- Mn₃CoPtNi₇ [Pmm2, No. 25]: DFT (r2SCAN) DOS near EF (about ±0.4 eV) 0.591 states/eV per atom, spin polarisation near the Fermi level -34.65 %, maximum spin magnetic moment on a single atom 3.733 μB
- MnRuFeAl [F4̄3m, No. 216]: DFT (r2SCAN) (remark: not the ground state) net spin moment 1.53 μB per atom